Simulation summary

Calculations on the magnesium–nitrogen complex (Mg<sub>Si</sub>–N<sub>O</sub>) in α-quartz SiO<sub>2</sub> (most favourable atomic arrangement for each defect charge) with HSE (remark: the supercell may bias an open shell's anisotropy; not checked against measurements) yield a biaxial strain coefficient of the formation energy, (001) plane, tensile strain positive, charge state q = 0 of 142 meV/%, a dE_f/dε for uniaxial stress ∥ [100] (ε > 0 in tension, q = 0, min. over orientations) of -74 meV/% and a maximum ∂E<sub>form</sub>/∂ε over orientations, uniaxial tension along [100] with lateral relaxation, charge state 0 of 209 meV/%. With HSE, we obtain for the barium–copper complex (Ba<sub>Hf</sub>–Cu<sub>i</sub>) in monoclinic HfO<sub>2</sub> (space group P2<sub>1</sub>/c) (most favourable atomic arrangement for each defect charge) (remark: the supercell may bias an open shell's anisotropy; not checked against measurements) a biaxial strain coefficient of the formation energy, (001) plane, tensile strain positive, charge state q = 0 of -501 meV/% and a strain derivative of the defect formation energy under uniaxial tension along [100], charge state 0 of -241 meV/%.